Calculated properties

When ZrO2 (Pca2₁) doped with Ti at 12.5% of the cation sublattice (no applied stress, one SQS realization with cell contents Zr28Ti4O64) is calculated with DFT (LDA) (remark: not checked against measurements), the computed electronic band gap (counting any defect levels) is 2.96 eV.
When the anatase polymorph of TiO2 ((112) film, -1% epitaxial strain, C2/c structure) is calculated with G0W0@PBEsol on r2SCAN+rVV10 geometries (remark: not checked against measurements), the computed electronic band gap is 3.86 eV.
When polar orthorhombic (Pca21) HfO2 (clamped to the polar phase's (011) plane at +3% biaxial strain, in its own lowest orientation) is calculated with HSE06 on r2SCAN+rVV10 geometries (remark: not checked against measurements), the computed electronic band gap is 6.14 eV.
When tetragonal P42/nmc ZrO2 with Ce substituting 6.25% of the cations (in-plane lattice fixed to the polar phase's (001) plane at 0% biaxial strain, most stable orientation of this phase, one Zr30Ce2O64 special quasirandom structure) is calculated with HSE06 on r2SCAN+rVV10 geometries (remark: not checked against measurements), the computed electronic band gap (counting any defect levels) is 4.27 eV.
When monoclinic (P21/c) Hf0.5Zr0.5O2 with Ba on 3.12% of the cation sites and compensating vacancies on 1.56% of the O sites (clamped to the polar phase's (111) plane at +3% biaxial strain, in its own lowest orientation, one quasi-random Zr16Hf15BaO63 cell) is calculated with DFT-PBEsol (remark: not checked against measurements), the computed electronic band gap (counting any defect levels) is 3.80 eV.
We ran DFT-r2SCAN on wz-GaN with Sc on 25% of all cation sites, added plane by plane to adjacent (0001) layers (unstrained Ga36Sc12N48 supercell) (remark: the same calculation in HSE06 missed its lab check) and found that its computed electronic band gap (counting any defect levels) is 2.57 eV.
We ran DFT (LDA) on tetragonal P42/nmc HfO2 with Gd substituting 6.25% of the cation sites and charge-compensating vacancies on 1.56% of the O sites (in-plane lattice fixed to the polar phase's (001) plane at +2% biaxial strain, most stable orientation of this phase, one Hf30Gd2O63 special quasirandom structure) (remark: not checked against measurements; the tetragonal cell is distorted, and is tetragonal only on average; 4f levels left out) and found that its computed electronic band gap (counting any defect levels) is 4.25 eV.
When In-doped anatase TiO2 with 2 In on the Ti sublattice and 2 Li at interstitial sites per 8 f.u. (most favorable arrangement found, P1 symmetry, no external stress) is calculated with DD-PBE0 on r2SCAN+rVV10 geometries (remark: not checked against measurements), the computed electronic band gap is 3.92 eV.
When the 180° domain wall on (31-40) in wurtzite ZnO (an IDB* with a kink every 3½ cells, whose step moves those kinks) is calculated with HSE06 on r2SCAN+rVV10 geometries (remark: not checked against measurements; small changes of the gap are unreliable), the computed electronic band gap (of a single domain, on the supercell's k-mesh) is 2.52 eV, the computed electronic band gap (with the walls, on the supercell's k-mesh) is 2.53 eV, the valence band maximum relative to that of a single domain is 0.03 eV and the conduction-band edge shift relative to a single domain is 0.03 eV.
When rs-AlN with 2.08 cation% B (no applied stress, one SQS realization with cell contents Al47BN48) is calculated with DFT-r2SCAN (remark: the same calculation in HSE06 missed its lab check), the computed electronic band gap (counting any defect levels) is 4.22 eV.
We ran DFT (LDA) on bilayer PtS2 (antiparallel, AbC AcB stacking) (under a normal load of 1 GPa, stacking sequence read from the bottom, uppercase = anion) (remark: not checked against measurements) and found that its computed electronic band gap is 0.86 eV.
We ran HSE06 on r2SCAN+rVV10 geometries on wurtzite-structure Al0.75Sc0.25N with 8.33% of its cation sites occupied by Ga ((0001) film, +3% biaxial strain, Al32Sc12Ga4N48 SQS cell, homogeneous polarization switching via the h-BN-like structure) and found that its computed electronic band gap (at the transition state) is 2.99 eV.
When polar orthorhombic (Pca21) ZrO2 with In on 12.5% of the cation sites and Nb on 12.5% of the cation sites (stress-free, one quasi-random Zr24In4Nb4O64 cell, lowest unconstrained path found for polarization reversal in 32 formula units) is calculated with HSE06 on r2SCAN+rVV10 geometries, the computed electronic band gap (at the transition state) is 4.77 eV.
We ran DFT-r2SCAN on Hf-doped zinc-blende AlN (6.25% of cation sites) with 2.08% compensating cation vacancies (no applied stress, one SQS realization with cell contents Al44Hf3N48) (remark: the same calculation in HSE06 missed its lab check) and found that its computed electronic band gap (counting any defect levels) is 2.25 eV.
We ran DFT (LDA) on AlN (wurtzite), In content 4.17% and Y content 4.17% of cation sites (no applied stress, one SQS realization with cell contents Al44In2Y2N48) (remark: the same calculation in HSE06 missed its lab check) and found that its computed electronic band gap (counting any defect levels) is 3.69 eV.
When Al-doped rutile TiO2 with 2 Al replacing Ti and 1 O vacancy per 8 formula units (most stable configuration found, (101)-oriented film, -2% in-plane biaxial strain, P1 symmetry) is calculated with DD-PBE0 on r2SCAN+rVV10 geometries (remark: not checked against measurements), the computed electronic band gap is 3.81 eV.
We ran HSE06 on r2SCAN+rVV10 geometries on Pca2₁ HfO2 with 6.25% Fe on cation sites, compensated by vacancies on 1.56% of O sites (fully relaxed, one Hf30Fe2O63 SQS, lowest unconstrained polarization switching pathway found for 32 f.u.) and found that its computed electronic band gap (at the transition state) is 3.73 eV.
When GaN:Zn,Ti (8.33 and 8.33 cat%, respectively), layered hexagonal structure with the layers fixed flat (no applied stress, one SQS realization with cell contents Ga40Zn4Ti4N48) is calculated with DFT (LDA) (remark: the same calculation in HSE06 missed its lab check), the computed electronic band gap (counting any defect levels) is 1.58 eV.
When Pca2₁ ZrO2 with 6.25% Gd on cation sites, compensated by vacancies on 1.56% of O sites (biaxially strained (+2%) (001) film, single Zr30Gd2O63 SQS, coherent polarization reversal by exchange of the polar and nonpolar spacer layers) is calculated with HSE06 on r2SCAN+rVV10 geometries (remark: 4f levels left out), the computed electronic band gap (at the transition state) is 5.20 eV.
We ran HSE06 on r2SCAN+rVV10 geometries on polar o-Hf0.5Zr0.5O2 co-doped on the cation sublattice with Gd (3.12%) and Ta (3.12%) (no applied stress, one SQS realization with cell contents Hf15Zr15GdTaO64) (remark: not checked against measurements; 4f levels left out) and found that its computed electronic band gap (counting any defect levels) is 5.34 eV.
When Ga-doped rutile TiO2 with 2 Ga replacing Ti and 1 O vacancy per 8 formula units ((110) epilayer commensurately strained on RuO2, most stable atomic arrangement identified, sp. gr. P1) is calculated with HSE06 on r2SCAN+rVV10 geometries (remark: not checked against measurements; for one orientation of the dopants), the computed electronic band gap is 3.62 eV.
When α-PbO2-type TiO2 with 1 Dy for Ti and 1 F for O in 8 formula units (lowest arrangement found, stress-free, space group P1) is calculated with HSE06 on r2SCAN+rVV10 geometries (remark: not checked against measurements; the α-PbO2-type cell is partly reconstructed; the α-PbO2-type cell's phonons weren't tested; 4f levels left out), the computed electronic band gap is 4.29 eV.
We ran HSE06 on r2SCAN+rVV10 geometries on ZrO2 (Pca2₁) doped with Te at 6.25% of the cation sublattice (stress-free, one Zr30Te2O64 SQS, homogeneous ferroelectric reversal along the tetragonal-mediated path) and found that its computed electronic band gap (at the transition state) is 4.50 eV.
When polar o-Hf0.5Zr0.5O2 co-doped on the cation sublattice with Ga (12.5%) and Nb (12.5%) (stress-free, one Hf12Zr12Ga4Nb4O64 SQS, homogeneous ferroelectric reversal along the tetragonal-mediated path) is calculated with HSE06 on r2SCAN+rVV10 geometries (remark: the tetragonal structure is distorted), the computed electronic band gap (at the transition state) is 4.63 eV.